Simulation summary

Within HSE06, a (100)-oriented orthorhombic Sn2SSe surface [Pmn21] (6.2 Å thick) is found to have an ionization energy of 5.44 eV. orthorhombic Zr2Hf5N7 [Immm] was studied in LAK, where its average DOS within approximately ±0.4 eV of the Fermi level equals 0.290 states/eV per atom. A (010)-oriented film of RuWO4 (~14 Å slab cut parallel to {110} of the tetragonal parent structure, with Se occupying the outermost O sites) was studied in r2SCAN+SOC, where its average DOS within approximately ±0.2 eV of the Fermi level equals 0.400 states/eV per atom. Within r²SCAN, a two-dimensional structure of trigonal HfSSe [P3m1] (2 layers thick) (remark: doubtful) is found to have an EA of 5.10 eV. When bulk InSb (ZnS type, F-43m) is measured, the band gap is 0.17 eV (298 K). Within r²SCAN, a (110)-oriented InSb surface (14.1 Å thick) is found to have a theoretical bandgap of 0.67 eV. monoclinic Sb8Te4SeS7 [Pm] was studied in PBE+D3(BJ), where its volume equals 26.5 Å^3/atom. monoclinic Al4Ga3P2As5 [Cm] was studied in GGA-PBEsol, where its mean clamped-ion dielectric constant equals 10.53 and its long-wavelength index of refraction (isotropic average) equals 3.244. Within r²SCAN, C substituting for N in TaMoN [P4/nmm] (1 in 8) is found to have a ΔE_sub of 1.09 eV. Within HSEsol, gamma-Ca3P2O8 is found to have a theoretical bandgap of 7.37 eV. Within GGA-PBE, In3Ga3SbP5 [P31m] is found to have a conduction-band effective mass of 0.09 m_e. A neutral V_Si center in tetragonal SnSiO4 [P-421m] (24 atoms/cell) was studied in GGA-PBEsol, where its total magnetization of the cell equals 3.973 Bohr magnetons and its maximum local spin moment equals 0.525 Bohr magnetons. Within GGA-PBEsol, rhombohedral GaInAlScO6 [R3] is found to have a theoretical bandgap of 3.09 eV. Within PBE+D3(BJ), a two-dimensional structure of monoclinic Sn2Zr2S5Se3 [Pm] (1 monolayer) (remark: doubtful) is found to have a work function of 6.01 eV. tetragonal AuHf2 [I4/mmm] ((001) biaxial strain, ε∥ = -0.75%) was studied in AM05, where its average DOS within approximately ±0.4 eV of the Fermi level equals 0.478 states/eV per atom. Within rSCAN, orthorhombic Sb2Se3 [Pnma] is found to have a directionally averaged hole effective mass (harmonic mean) of 0.429 m_e. a (11-20)-oriented theta-TaN surface (4.4 Å thick) was studied in WC (remark: doubtful: it includes the strain energy of another functional's geometry), where its surface formation energy equals 3.62 J/m².